Relaxed structures from a DFT study of MoF6 adsorbed on Si-terminated Mo3Si(110) precovered with 14.8 F per nm²

They can include metastable forms and reference structures, such as a clean host or a free molecule. Learned potentials proposed many of the starting structures, and made any amorphous part.

A slab (F26Mo49Si24, net moment 0.5 μB), relaxed in rev-vdW-DF2 with the first 32 atoms held:
99
Lattice="11.9807 0 0 -3.9936 11.2955 0 0 0 25" pbc="T T F"
Si 5.99 0 6
Si 9.984 1.412 6
Si 1.997 2.824 6
Si 5.99 4.236 6
Si -1.997 5.648 6
Si 1.997 7.06 6
Si 5.99 8.472 6
Si -1.997 9.884 6
Mo 0.499 0.706 6.865
Mo 3.494 0.706 6.865
Mo -0.499 3.53 6.865
Mo 8.486 3.53 6.865
Mo 4.493 6.354 6.865
Mo 7.488 6.354 6.865
Mo 0.499 9.178 6.865
Mo 3.494 9.178 6.865
Mo 7.987 0.706 7.729
Mo 5.99 2.118 7.729
Mo 3.994 3.53 7.729
Mo 1.997 4.942 7.729
Mo 0 6.354 7.729
Mo -1.997 7.766 7.729
Mo 7.987 9.178 7.729
Mo 5.99 10.589 7.729
Mo 1.498 2.118 8.594
Mo 10.483 2.118 8.594
Mo 6.489 4.942 8.594
Mo 9.485 4.942 8.594
Mo 2.496 7.766 8.594
Mo 5.491 7.766 8.594
Mo -1.498 10.589 8.594
Mo 1.498 10.589 8.594
Si 3.996 1.411 9.422
Si 7.978 2.789 9.414
Si -0.002 4.246 9.411
Si 3.985 5.618 9.403
Si 7.953 7.081 9.448
Si -0.012 8.454 9.4
Si 4.009 9.883 9.44
Si 7.969 11.276 9.429
Mo -2.536 9.121 10.293
Mo 9.422 0.634 10.406
Mo 6.526 0.742 10.403
Mo 5.438 3.453 10.387
Mo 2.52 3.565 10.392
Mo 1.453 6.26 10.368
Mo -1.472 6.398 10.372
Mo 6.543 9.263 10.453
Mo -0.018 2.127 11.026
Mo 7.963 4.922 11.025
Mo 3.95 7.726 11.047
Mo 9.974 3.551 11.112
Mo 5.978 6.274 11.149
Mo 1.976 9.11 11.111
Mo 0.001 10.589 11.107
Mo 1.963 0.708 11.152
Mo 4.408 1.91 11.976
Mo 7.565 2.31 11.98
Mo 0.439 4.748 11.996
Mo 3.527 5.158 11.96
Mo 8.561 7.662 11.997
Mo -0.435 7.935 11.953
Mo 4.335 10.428 12.016
Mo 7.607 10.833 12.175
Si 6.022 8.283 12.7
Si -1.946 9.887 12.761
Si 10.132 1.621 12.879
Si 2.023 7.54 13.175
Si 9.764 4.856 13.312
Si 6.081 5.025 13.339
Si 1.523 10.758 13.254
Si 1.844 1.939 13.353
F 2.091 5.828 13.556
F 8.576 1.541 13.722
F 1.171 3.428 13.7
F 6.513 3.417 13.664
F 9.361 6.452 13.705
F 5.43 1.099 13.753
F 3.387 2.486 13.83
F 7.266 8.022 13.81
F 5.101 9.156 13.784
F 3.133 10.738 13.804
F 4.487 4.819 13.916
F -0.653 5.091 13.906
F 0.436 7.548 13.904
F 10.853 2.048 14.27
F 7.395 10.59 14.281
F -1.793 9.911 14.366
F 2.837 7.97 14.485
F 9.085 4.158 14.577
F 0.873 10.131 14.571
F 1.496 1.165 14.695
F 6.688 5.667 14.667
F 5.345 11.179 15.758
F 6.272 8.764 16.144
Mo 6.956 10.485 16.338
F -3.35 9.76 16.503
F 11.621 0.894 16.599
F 6.506 10.427 18.112

A slab (F26Mo49Si24, net moment 1.3 μB), relaxed in rev-vdW-DF2 with the first 32 atoms held:
99
Lattice="11.9807 0 0 -3.9936 11.2955 0 0 0 25" pbc="T T F"
Si 5.99 0 6
Si 9.984 1.412 6
Si 1.997 2.824 6
Si 5.99 4.236 6
Si -1.997 5.648 6
Si 1.997 7.06 6
Si 5.99 8.472 6
Si -1.997 9.884 6
Mo 0.499 0.706 6.865
Mo 3.494 0.706 6.865
Mo -0.499 3.53 6.865
Mo 8.486 3.53 6.865
Mo 4.493 6.354 6.865
Mo 7.488 6.354 6.865
Mo 0.499 9.178 6.865
Mo 3.494 9.178 6.865
Mo 7.987 0.706 7.729
Mo 5.99 2.118 7.729
Mo 3.994 3.53 7.729
Mo 1.997 4.942 7.729
Mo 0 6.354 7.729
Mo -1.997 7.766 7.729
Mo 7.987 9.178 7.729
Mo 5.99 10.589 7.729
Mo 1.498 2.118 8.594
Mo 10.483 2.118 8.594
Mo 6.489 4.942 8.594
Mo 9.485 4.942 8.594
Mo 2.496 7.766 8.594
Mo 5.491 7.766 8.594
Mo -1.498 10.589 8.594
Mo 1.498 10.589 8.594
Si 3.993 1.424 9.408
Si -0.007 4.253 9.432
Si 3.989 5.627 9.409
Si 7.964 7.066 9.445
Si 0.008 8.465 9.443
Si 3.989 9.895 9.427
Si -3.985 11.27 9.449
Si 8.011 2.829 9.454
Mo 9.453 0.652 10.347
Mo -2.547 9.103 10.281
Mo 6.548 9.234 10.317
Mo 6.525 0.782 10.369
Mo 5.461 3.474 10.381
Mo 2.537 3.573 10.375
Mo 1.471 6.283 10.379
Mo -1.458 6.42 10.362
Mo 7.993 4.954 11.03
Mo -0.008 2.107 11.05
Mo 3.993 7.768 11.056
Mo 0.004 10.598 11.078
Mo 1.959 0.735 11.177
Mo 5.962 6.309 11.181
Mo 1.994 9.178 11.167
Mo 10.026 3.553 11.26
Mo 4.465 1.862 11.946
Mo 7.466 2.343 12.014
Mo 0.559 4.69 11.994
Mo 3.497 5.153 11.958
Mo -0.529 7.886 12.035
Mo 4.47 10.441 11.966
Mo 8.348 7.816 12.104
Mo 7.573 10.544 12.146
Si 5.852 8.377 12.749
Si -1.902 9.951 12.682
F 8.436 5.662 13.109
Si 1.897 10.781 13.18
Si 10.024 2.082 13.277
Si 2.17 7.762 13.292
F 9.965 0.357 13.409
Si 2.011 1.885 13.385
F 5.95 1.227 13.511
Si 10.128 5.07 13.509
Si 5.95 5.215 13.475
F 1.701 3.506 13.646
F 2.276 6.072 13.593
F 6.624 3.703 13.688
F -1.555 6.736 13.703
F 3.62 2.072 13.945
F 4.39 4.718 13.931
F 3.454 10.718 13.909
F 8.495 2.103 13.995
F -0.191 4.906 13.983
F 0.64 7.808 13.986
F 8.332 7.968 14.246
F 5.673 8.415 14.356
F -1.768 9.972 14.417
F 7.736 10.384 14.378
F 1.026 10.473 14.491
F 10.952 2.284 14.561
F 3.026 8.182 14.574
F 1.411 1.264 14.723
F 9.569 4.623 14.941
F 6.387 5.882 14.85
Mo 8.627 9.302 15.747
F -2.022 8.195 16.339
F 7.159 8.773 16.713
F -3.068 10.69 16.946

A slab (F26Mo49Si24, net moment 0.7 μB), relaxed in rev-vdW-DF2 with the first 32 atoms held:
99
Lattice="11.9807 0 0 -3.9936 11.2955 0 0 0 25" pbc="T T F"
Si 5.99 0 6
Si 9.984 1.412 6
Si 1.997 2.824 6
Si 5.99 4.236 6
Si -1.997 5.648 6
Si 1.997 7.06 6
Si 5.99 8.472 6
Si -1.997 9.884 6
Mo 0.499 0.706 6.865
Mo 3.494 0.706 6.865
Mo -0.499 3.53 6.865
Mo 8.486 3.53 6.865
Mo 4.493 6.354 6.865
Mo 7.488 6.354 6.865
Mo 0.499 9.178 6.865
Mo 3.494 9.178 6.865
Mo 7.987 0.706 7.729
Mo 5.99 2.118 7.729
Mo 3.994 3.53 7.729
Mo 1.997 4.942 7.729
Mo 0 6.354 7.729
Mo -1.997 7.766 7.729
Mo 7.987 9.178 7.729
Mo 5.99 10.589 7.729
Mo 1.498 2.118 8.594
Mo 10.483 2.118 8.594
Mo 6.489 4.942 8.594
Mo 9.485 4.942 8.594
Mo 2.496 7.766 8.594
Mo 5.491 7.766 8.594
Mo -1.498 10.589 8.594
Mo 1.498 10.589 8.594
Si 4.009 1.418 9.424
Si 7.993 2.813 9.421
Si -0.017 4.248 9.436
Si 7.984 7.077 9.428
Si -0.028 8.472 9.41
Si 4.011 9.91 9.407
Si 7.979 11.284 9.418
Si 4.021 5.65 9.456
Mo 2.537 3.579 10.258
Mo 1.462 6.299 10.345
Mo 9.447 0.661 10.386
Mo 6.549 0.762 10.388
Mo 5.449 3.478 10.388
Mo -1.457 6.427 10.394
Mo -2.533 9.125 10.398
Mo 6.529 9.235 10.396
Mo 7.98 4.943 11.028
Mo 2.003 9.142 11.04
Mo 2.025 0.702 11.126
Mo 0.023 2.135 11.092
Mo 3.976 7.778 11.056
Mo 0.05 10.603 11.083
Mo 9.985 3.543 11.185
Mo 5.973 6.362 11.226
Mo 4.392 2.005 12.014
Mo 7.533 2.315 11.971
Mo 0.543 4.777 11.998
Mo 3.392 4.988 12.034
Mo 8.449 7.546 11.975
Mo -0.387 7.944 11.972
Mo 4.403 10.399 11.964
Mo 7.558 10.825 11.958
Si 2.008 2.791 12.78
Si 2.158 7.125 12.92
Si 10.152 1.885 13.163
Si 6.052 4.789 13.209
Si -1.854 10.607 13.259
Si 1.512 10.736 13.262
Si 9.936 4.867 13.352
Si 5.832 7.706 13.409
F 10.179 0.188 13.557
F 6.205 3.1 13.56
F -1.514 8.982 13.65
F 9.574 6.5 13.652
F 0.593 7.251 13.742
F 5.212 9.243 13.697
F 3.144 10.91 13.72
F 5.092 0.951 13.894
F 8.567 1.9 13.851
F -0.452 4.99 13.938
F 7.431 8.096 13.857
F -3.448 10.456 13.875
F 4.539 4.789 13.965
F 2.889 7.592 14.286
F 6.989 5.213 14.439
F 11.008 2.261 14.467
F 1.723 2.539 14.466
F 1.079 9.822 14.502
F -1.251 11.276 14.581
F 9.299 4.29 14.695
F 5.37 7.126 14.82
F 2.246 4.846 15.52
F 3.916 2.922 16.114
Mo 2.115 3.288 16.496
F 0.303 3.672 16.743
F 1.791 1.524 16.84
F 2.524 3.893 18.172

A slab (F26Mo49Si24, net moment 0.5 μB), relaxed in rev-vdW-DF2 with the first 32 atoms held:
99
Lattice="11.9807 0 0 -3.9936 11.2955 0 0 0 25" pbc="T T F"
Si 5.99 0 6
Si 9.984 1.412 6
Si 1.997 2.824 6
Si 5.99 4.236 6
Si -1.997 5.648 6
Si 1.997 7.06 6
Si 5.99 8.472 6
Si -1.997 9.884 6
Mo 0.499 0.706 6.865
Mo 3.494 0.706 6.865
Mo -0.499 3.53 6.865
Mo 8.486 3.53 6.865
Mo 4.493 6.354 6.865
Mo 7.488 6.354 6.865
Mo 0.499 9.178 6.865
Mo 3.494 9.178 6.865
Mo 7.987 0.706 7.729
Mo 5.99 2.118 7.729
Mo 3.994 3.53 7.729
Mo 1.997 4.942 7.729
Mo 0 6.354 7.729
Mo -1.997 7.766 7.729
Mo 7.987 9.178 7.729
Mo 5.99 10.589 7.729
Mo 1.498 2.118 8.594
Mo 10.483 2.118 8.594
Mo 6.489 4.942 8.594
Mo 9.485 4.942 8.594
Mo 2.496 7.766 8.594
Mo 5.491 7.766 8.594
Mo -1.498 10.589 8.594
Mo 1.498 10.589 8.594
Si 4.02 1.44 9.436
Si 7.982 2.816 9.426
Si -0.008 4.274 9.41
Si 8.006 7.08 9.419
Si -0.001 8.453 9.395
Si 4.004 9.906 9.418
Si 7.981 11.28 9.415
Si 4.012 5.654 9.46
Mo 2.558 3.577 10.282
Mo 9.45 0.66 10.392
Mo 6.543 0.778 10.379
Mo 5.45 3.474 10.446
Mo 1.516 6.298 10.385
Mo -1.42 6.473 10.403
Mo -2.549 9.129 10.408
Mo 6.531 9.247 10.402
Mo 0.044 2.141 11.036
Mo 8.021 4.944 11.039
Mo -0.005 10.586 11.013
Mo 2.008 0.703 11.13
Mo 9.994 3.522 11.136
Mo 6.009 6.346 11.122
Mo 4.067 7.797 11.113
Mo 2.005 9.17 11.082
Mo 7.568 2.301 11.992
Mo 0.5 4.743 11.954
Mo 3.451 4.973 12.028
Mo 8.332 7.596 11.992
Mo -0.356 8.063 11.995
Mo 4.368 10.456 11.986
Mo 7.561 10.843 11.976
Mo 4.366 1.937 12.123
Si -1.94 5.558 12.705
Si 1.956 2.798 12.789
Si 1.76 11.081 12.847
Si 5.572 8.125 13.209
Si 6.258 5.028 13.317
Si 2.238 7.843 13.284
Si -1.869 10.69 13.315
Si 10.259 2.303 13.361
F 6.677 3.424 13.648
F 7.279 0.044 13.662
F 10.682 0.706 13.692
F 2.581 6.255 13.729
F 7.215 8.237 13.721
F -1.389 9.111 13.685
F -0.611 5.343 13.802
F 9.349 6.641 13.816
F 5.35 9.734 13.802
F 8.699 2.083 13.93
F 4.697 4.817 13.891
F 0.637 7.654 13.872
F -3.448 10.365 13.87
F 1.072 10.612 14.236
F 4.551 2.087 14.291
F 1.641 2.588 14.361
F 5.074 7.382 14.54
F 2.604 0.126 14.637
F 7.046 5.628 14.568
F 2.806 8.616 14.562
F 10.887 2.97 14.665
F 6.564 1.465 15.836
F 5.611 3.861 16.168
Mo 4.92 2.141 16.341
F 3.237 2.857 16.473
F 4.278 0.428 16.599
F 5.308 2.219 18.131

A slab (F26Mo49Si24, net moment 0.4 μB), relaxed in rev-vdW-DF2 with the first 32 atoms held:
99
Lattice="11.9807 0 0 -3.9936 11.2955 0 0 0 25" pbc="T T F"
Si 5.99 0 6
Si 9.984 1.412 6
Si 1.997 2.824 6
Si 5.99 4.236 6
Si -1.997 5.648 6
Si 1.997 7.06 6
Si 5.99 8.472 6
Si -1.997 9.884 6
Mo 0.499 0.706 6.865
Mo 3.494 0.706 6.865
Mo -0.499 3.53 6.865
Mo 8.486 3.53 6.865
Mo 4.493 6.354 6.865
Mo 7.488 6.354 6.865
Mo 0.499 9.178 6.865
Mo 3.494 9.178 6.865
Mo 7.987 0.706 7.729
Mo 5.99 2.118 7.729
Mo 3.994 3.53 7.729
Mo 1.997 4.942 7.729
Mo 0 6.354 7.729
Mo -1.997 7.766 7.729
Mo 7.987 9.178 7.729
Mo 5.99 10.589 7.729
Mo 1.498 2.118 8.594
Mo 10.483 2.118 8.594
Mo 6.489 4.942 8.594
Mo 9.485 4.942 8.594
Mo 2.496 7.766 8.594
Mo 5.491 7.766 8.594
Mo -1.498 10.589 8.594
Mo 1.498 10.589 8.594
Si 4.013 1.455 9.445
Si 7.981 2.82 9.429
Si 0.027 4.257 9.407
Si 7.995 7.089 9.405
Si 0.017 8.462 9.437
Si 4.003 9.914 9.405
Si -3.989 11.293 9.416
Si 4.014 5.646 9.451
Mo 2.555 3.606 10.331
Mo -1.437 6.406 10.287
Mo 9.457 0.671 10.386
Mo 6.546 0.785 10.388
Mo 5.468 3.484 10.447
Mo 1.469 6.309 10.407
Mo -2.5 9.134 10.386
Mo 6.545 9.274 10.38
Mo 0.037 2.131 11.047
Mo 4.054 7.803 11.045
Mo 0.045 10.592 11.042
Mo 2.029 0.691 11.136
Mo 10.015 3.557 11.106
Mo 8.035 4.964 11.053
Mo 6.014 6.407 11.148
Mo 2.017 9.187 11.118
Mo 7.582 2.313 11.995
Mo 0.363 4.8 12.049
Mo 3.533 5.064 11.983
Mo 8.456 7.581 11.957
Mo -0.518 7.818 12.006
Mo 4.413 10.424 11.963
Mo 7.555 10.803 11.978
Mo 4.417 1.924 12.126
Si 1.958 2.736 12.722
Si 9.9 5.64 12.792
Si 1.868 11.115 12.867
Si 5.941 8.031 13.161
Si 6.311 5 13.303
Si 10.343 2.336 13.357
Si 2.223 7.961 13.359
Si -1.828 10.745 13.355
F 5.732 9.701 13.602
F 10.75 0.738 13.693
F 6.699 3.398 13.674
F 2.812 6.427 13.653
F -1.274 9.204 13.688
F 3.424 11.257 13.696
F 4.729 4.811 13.845
F 8.772 2.122 13.9
F 0.61 5.086 13.905
F 0.679 7.673 13.915
F 7.528 8.074 13.861
F -3.405 10.362 13.855
F 4.533 2.113 14.293
F 1.773 2.682 14.315
F 1.14 10.709 14.256
F 9.775 5.421 14.385
F 5.184 7.491 14.464
F -0.992 2.995 14.647
F 7.041 5.61 14.582
F 2.848 8.706 14.622
F 2.591 0.19 14.69
F 6.584 1.539 15.781
F 5.511 3.895 16.167
Mo 4.926 2.14 16.336
F 3.208 2.746 16.529
F 4.368 0.4 16.597
F 5.372 2.218 18.11

A slab (F26Mo49Si24), relaxed in rev-vdW-DF2 with the first 32 atoms held:
99
Lattice="11.9807 0 0 -3.9936 11.2955 0 0 0 25" pbc="T T F"
Si 5.99 0 6
Si 9.984 1.412 6
Si 1.997 2.824 6
Si 5.99 4.236 6
Si -1.997 5.648 6
Si 1.997 7.06 6
Si 5.99 8.472 6
Si -1.997 9.884 6
Mo 0.499 0.706 6.865
Mo 3.494 0.706 6.865
Mo -0.499 3.53 6.865
Mo 8.486 3.53 6.865
Mo 4.493 6.354 6.865
Mo 7.488 6.354 6.865
Mo 0.499 9.178 6.865
Mo 3.494 9.178 6.865
Mo 7.987 0.706 7.729
Mo 5.99 2.118 7.729
Mo 3.994 3.53 7.729
Mo 1.997 4.942 7.729
Mo 0 6.354 7.729
Mo -1.997 7.766 7.729
Mo 7.987 9.178 7.729
Mo 5.99 10.589 7.729
Mo 1.498 2.118 8.594
Mo 10.483 2.118 8.594
Mo 6.489 4.942 8.594
Mo 9.485 4.942 8.594
Mo 2.496 7.766 8.594
Mo 5.491 7.766 8.594
Mo -1.498 10.589 8.594
Mo 1.498 10.589 8.594
Si 4.005 1.419 9.422
Si 7.968 2.796 9.41
Si 0.023 4.24 9.409
Si 3.991 5.628 9.414
Si 0.013 8.46 9.434
Si 4.004 9.893 9.427
Si 7.966 11.29 9.414
Si 7.955 7.07 9.456
Mo -1.457 6.4 10.348
Mo -2.509 9.128 10.27
Mo 9.403 0.647 10.415
Mo 6.524 0.757 10.4
Mo 5.449 3.467 10.398
Mo 2.528 3.578 10.391
Mo 1.458 6.28 10.388
Mo 6.541 9.249 10.408
Mo 3.996 7.75 11.039
Mo 1.977 0.714 11.114
Mo -0.043 2.121 11.062
Mo 9.975 3.549 11.057
Mo 8.002 4.93 11.051
Mo 2.005 9.155 11.14
Mo -0.003 10.584 11.115
Mo 5.985 6.298 11.197
Mo 4.399 1.899 11.978
Mo 7.571 2.33 11.983
Mo 0.382 4.769 11.979
Mo 3.529 5.153 11.959
Mo 8.612 7.699 12.024
Mo -0.508 7.92 11.993
Mo 4.358 10.412 12.011
Mo 7.644 10.775 11.987
Si 6.134 8.304 12.748
Si -1.997 9.894 12.828
Si 9.797 5.589 12.936
Si 10.336 1.857 13.183
Si 1.657 10.879 13.192
Si 1.761 2.043 13.289
Si 2.106 7.736 13.265
Si 6.058 5.095 13.428
F 2.309 6.065 13.606
F 5.639 1.268 13.662
F 1.351 3.644 13.667
F 6.764 3.6 13.714
F 10.691 0.298 13.825
F 8.721 1.749 13.757
F 4.475 4.594 13.85
F -0.642 5.437 13.759
F 5.271 9.301 13.795
F 3.269 10.868 13.811
F 3.342 2.263 13.868
F 0.546 7.717 13.937
F 7.319 8.019 13.93
F 9.01 5.18 14.296
F 10.843 2.734 14.425
F -1.811 10.104 14.42
F 2.936 8.223 14.545
F 0.951 10.353 14.526
F 1.159 1.328 14.581
F 6.365 5.81 14.816
F 5.367 2.959 16.194
F 2.859 3.666 16.346
F 3.542 1.156 16.607
Mo 4.019 2.728 17.451
F 4.51 4.314 18.257
F 5.19 1.803 18.534
F 2.666 2.495 18.679

A slab (F20Mo48Si24), relaxed in rev-vdW-DF2 with the first 32 atoms held:
92
Lattice="11.9807 0 0 -3.9936 11.2955 0 0 0 25" pbc="T T F"
Si 5.99 0 6
Si 9.984 1.412 6
Si 1.997 2.824 6
Si 5.99 4.236 6
Si -1.997 5.648 6
Si 1.997 7.06 6
Si 5.99 8.472 6
Si -1.997 9.884 6
Mo 0.499 0.706 6.865
Mo 3.494 0.706 6.865
Mo -0.499 3.53 6.865
Mo 8.486 3.53 6.865
Mo 4.493 6.354 6.865
Mo 7.488 6.354 6.865
Mo 0.499 9.178 6.865
Mo 3.494 9.178 6.865
Mo 7.987 0.706 7.729
Mo 5.99 2.118 7.729
Mo 3.994 3.53 7.729
Mo 1.997 4.942 7.729
Mo 0 6.354 7.729
Mo -1.997 7.766 7.729
Mo 7.987 9.178 7.729
Mo 5.99 10.589 7.729
Mo 1.498 2.118 8.594
Mo 10.483 2.118 8.594
Mo 6.489 4.942 8.594
Mo 9.485 4.942 8.594
Mo 2.496 7.766 8.594
Mo 5.491 7.766 8.594
Mo -1.498 10.589 8.594
Mo 1.498 10.589 8.594
Si 0.006 0.001 9.423
Si 4 1.433 9.423
Si 7.989 2.817 9.422
Si 0.019 4.257 9.41
Si 4.002 5.65 9.447
Si 7.996 7.076 9.415
Si 0.015 8.462 9.445
Si 4.005 9.911 9.404
Mo 2.543 3.606 10.315
Mo -1.452 6.4 10.3
Mo 9.463 0.671 10.389
Mo 6.566 0.783 10.382
Mo 5.464 3.502 10.381
Mo 1.458 6.304 10.409
Mo -2.501 9.133 10.388
Mo 6.547 9.267 10.376
Mo 4.04 7.796 11.025
Mo 0.041 10.603 11.042
Mo 0.05 2.135 11.067
Mo 10.013 3.538 11.117
Mo 7.985 4.928 11.103
Mo 2.016 9.189 11.142
Mo 2.03 0.699 11.155
Mo 5.998 6.418 11.168
Mo 4.462 2.004 12.011
Mo 7.572 2.341 12
Mo 3.512 5.052 11.991
Mo 8.467 7.572 11.962
Mo -0.527 7.828 12.009
Mo 4.447 10.398 11.958
Mo 7.524 10.798 11.979
Mo 0.376 4.78 12.062
Si 2.031 2.755 12.75
Si 9.892 5.614 12.792
Si 1.918 11.135 12.833
Si 6.196 4.653 13.164
Si 10.243 2.315 13.345
Si 5.999 7.829 13.289
Si 2.183 7.983 13.357
Si -1.855 10.788 13.395
F 6.069 2.907 13.6
F 2.804 6.462 13.645
F 5.699 9.491 13.613
F 10.485 0.667 13.654
F -1.301 9.239 13.694
F 3.477 11.266 13.693
F 4.65 4.764 13.869
F 0.597 5.071 13.921
F 0.651 7.679 13.938
F 7.589 7.929 13.946
F -3.445 10.418 13.888
F 8.66 2.28 13.953
F 1.166 11.126 14.273
F 1.966 2.728 14.361
F 9.795 5.409 14.39
F 7.044 5.029 14.471
F -0.969 2.87 14.62
F 5.268 7.293 14.603
F 2.814 8.745 14.615
F 2.605 0.199 14.739
